Calculations on cubic potassium fluorosilicate (temperature: 300) with Boltzmann equation in r2SCAN yield a mean width of the phonons, as a share of their frequency, at 300 K by the Boltzmann equation in r2SCAN of 19.80 %.
With isotropic Eliashberg theory in r2SCAN, we obtain for AsMo5Si2 (space group Fmmm) (spin-orbit: if heavy) a superconducting temperature by isotropic Eliashberg theory of 13.4 K.